compound & symmetry & system & method & remark & result & expt. \\
\hline
TiO2 & Ama2 & on the lattice of GeO2 & HSE06+BSE & - & lowest direct exciton binding energy 1.480 eV; lowest bright exciton energy 4.399 eV; lowest photon energy hν with α ≥ 10 μm⁻¹ 4.213 eV; optical reflectivity at a wavelength of 589 nm 12.04 %; refractive index at 589 nm 2.063 & unstrained TiO2 (anatase, I41/amd): refractive index 2.49 (visible); unstrained TiO2 (rutile, P42/mnm): exciton binding energy 4 meV (1.6 K, approximate, 1s exciton peak below main edge, wavelength-modulated optical absorption) \\
zircon-type scandium vanadate & - & - & HSE06+BSE & - & lowest direct exciton binding energy 0.526 eV; optical reflectivity at a wavelength of 589 nm 15.55 %; refractive index at 589 nm 2.302 & - \\
tetragonal Mg$_2$SnS$_4$ & I$\bar{4}$2m, tetragonal & +3.6% biaxial strain in the (100) plane, other dimensions held & HSE06+BSE & - & lowest direct exciton binding energy 0.763 eV; lowest bright exciton energy 2.838 eV; refractive index n at 589 nm with electron-hole interaction 2.317 & - \\
hexagonal CsPbCO$_3$F & P$\bar{6}$m2, hexagonal & - & G0W0+BSE & - & lowest direct exciton binding energy 0.707 eV; refractive index n at 589 nm with electron-hole interaction 1.891 & - \\
rhombohedral CsICl$_6$ & R$\bar{3}$, rhombohedral & - & HSE06+BSE & - & lowest direct exciton binding energy 1.570 eV; lowest bright exciton energy 2.237 eV; lowest photon energy hν with α ≥ 10 μm⁻¹ 2.147 eV & - \\
monoclinic Si$_2$H$_4$O$_2$SSe & Pc, monoclinic & at 3 GPa & HSE06+BSE & - & lowest direct exciton binding energy 1.225 eV; lowest bright exciton energy 3.994 eV; refractive index n at 589 nm with electron-hole interaction 2.294 & - \\
SrSiF6 & R-3 & - & HSE06+BSE & - & lowest direct exciton binding energy 2.201 eV; refractive index n at 589 nm with electron-hole interaction 1.394 & - \\
α-cristobalite germania & - & +1% uniaxial strain along [100] & HSE06+BSE & - & lowest direct exciton binding energy 1.004 eV; refractive index n at 589 nm with electron-hole interaction 1.741 & unstrained GeO2 (quartz, P3121): refractive index 1.735 \\
rhombohedral SrMg$_2$As$_2$O$_8$ & R$\bar{3}$, rhombohedral & - & HSE06+BSE & - & lowest direct exciton binding energy 1.103 eV; lowest bright exciton energy 4.488 eV; refractive index n at 589 nm with electron-hole interaction 1.787 & - \\
SnHBr3 & P63 & - & HSE06+BSE & - & lowest direct exciton binding energy 1.553 eV; lowest bright exciton energy 2.934 eV; refractive index n at 589 nm with electron-hole interaction 1.981 & - \\
rhombohedral Y$_3$ScO$_6$ & R3, rhombohedral & +1.6% uniaxial strain along [0001] & HSE06+BSE & - & lowest direct exciton binding energy 0.867 eV; lowest bright exciton energy 5.641 eV; refractive index n at 589 nm with electron-hole interaction 2.078 & - \\
monoclinic Li$_3$BiO$_4$ & P2/c, monoclinic & - & HSE06+BSE & - & lowest direct exciton binding energy 0.835 eV; lowest bright exciton energy 2.752 eV & - \\
Kr & Fm-3m & - & HSE06+BSE & - & lowest direct exciton binding energy 2.006 eV; lowest bright exciton energy 6.644 eV; refractive index n at 589 nm with electron-hole interaction 1.480 & Kr (solid, Fm-3m): exciton binding energy 1.5 eV (single crystal, n=1 Frenkel exciton), refractive index 1.346 (at 546.1 nm, solid at the triple point) \\
C8H18N2O4 & C2/m & - & G0W0+BSE & - & lowest direct exciton binding energy 3.557 eV; lowest bright exciton energy 7.117 eV; refractive index n at 589 nm with electron-hole interaction 1.604 & - \\
SrO2 & C2/c & - & HSE06+BSE & - & lowest direct exciton binding energy 2.423 eV; lowest bright exciton energy 4.651 eV; refractive index n at 589 nm with electron-hole interaction 1.872 & - \\
YScO4 & Cm & -1% biaxial strain in the (001) plane & HSE06+BSE & - & lowest direct exciton binding energy 1.175 eV; lowest bright exciton energy 4.383 eV; refractive index n at 589 nm with electron-hole interaction 2.116 & - \\
Mo3WO12 & Cm & +1% biaxial strain in the (001) plane & G0W0+BSE & - & lowest direct exciton binding energy 0.583 eV; refractive index n at 589 nm with electron-hole interaction 2.365 & - \\
CaO & Pm-3m & - & HSE06+BSE & - & lowest direct exciton binding energy 0.378 eV; lowest bright exciton energy 4.426 eV; refractive index n at 589 nm with electron-hole interaction 2.159 & CaO (lime, cubic, Fm-3m): refractive index 1.837 (at 589 nm) \\
beta-krypton difluoride & P4$_2$/mnm, tetragonal & at 4 GPa & HSE06+BSE & - & lowest direct exciton binding energy 3.963 eV & - \\
monoclinic Mg$_3$MoN$_4$ & C2/m, monoclinic & - & HSE06+BSE & - & lowest direct exciton binding energy 0.705 eV; lowest bright exciton energy 2.932 eV; refractive index n at 589 nm with electron-hole interaction 2.519 & - \\
orthorhombic CH$_3$SiNO & Pnma, orthorhombic & at 4 GPa & G0W0+BSE & - & lowest direct exciton binding energy 1.778 eV; lowest bright exciton energy 7.238 eV; refractive index n at 589 nm with electron-hole interaction 1.713 & - \\
WMoS$_3$Se & - & two-dimensional structure, -2% uniaxial strain in its plane, at right angles to a shortest lattice vector & G0W0+BSE & - & lowest direct exciton binding energy 0.571 eV; lowest bright exciton energy 2.105 eV & - \\
cubic calcium hexafluorotitanate & Fm$\bar{3}$m, cubic & +2% biaxial strain in the (001) plane & HSE06+BSE & - & lowest direct exciton binding energy 3.814 eV; lowest bright exciton energy 4.353 eV; refractive index n at 589 nm with electron-hole interaction 1.556 & - \\
hexagonal AlBN$_2$ & P$\bar{6}$m2, hexagonal & - & G0W0+BSE & - & lowest direct exciton binding energy 0.452 eV; lowest bright exciton energy 4.251 eV; refractive index n at 589 nm with electron-hole interaction 2.062 & - \\
post-aragonite calcium carbonate & Pmmn, orthorhombic & - & HSE06+BSE & - & lowest direct exciton binding energy 1.800 eV; lowest bright exciton energy 5.703 eV; refractive index n at 589 nm with electron-hole interaction 1.820 & CaCO3 (calcite): refractive index 1.658 (at 589 nm, one index of a birefringent crystal) \\
triclinic C$_4$H$_9$NO$_2$Se & P$\bar{1}$, triclinic & on the lattice of C4H9NO2S & G0W0+BSE & - & lowest direct exciton binding energy 2.141 eV; lowest bright exciton energy 5.764 eV; refractive index n at 589 nm with electron-hole interaction 1.722 & - \\
scheelite-type barium molybdate & I4$_1$/a, tetragonal & +3% biaxial strain in the (001) plane & HSE06+BSE & - & lowest direct exciton binding energy 2.076 eV; lowest bright exciton energy 3.916 eV; refractive index n at 589 nm with electron-hole interaction 1.927 & - \\
rhombohedral Ba$_3$SeO$_6$ & R$\bar{3}$, rhombohedral & - & HSE06+BSE & - & lowest direct exciton binding energy 1.105 eV; refractive index n at 589 nm with electron-hole interaction 2.023 & - \\
SiSe2 & P-3m1 & - & HSE06+BSE & - & lowest direct exciton binding energy 0.242 eV & - \\
monoclinic strontium metatantalate & C2/m, monoclinic & +0.5% biaxial strain in the (100) plane & HSE06+BSE & - & lowest direct exciton binding energy 1.095 eV; lowest bright exciton energy 4.789 eV; refractive index n at 589 nm with electron-hole interaction 2.025 & - \\
LaTaO4 & I41/a & at 20 GPa & HSE06+BSE & doubtful & lowest direct exciton binding energy 0.666 eV; lowest bright exciton energy 5.727 eV; refractive index n at 589 nm with electron-hole interaction 2.205 & - \\
CH3F2NOS & P-1 & at 0.5 GPa & HSE06+BSE & - & lowest direct exciton binding energy 2.988 eV; lowest bright exciton energy 5.463 eV; refractive index n at 589 nm with electron-hole interaction 1.625 & - \\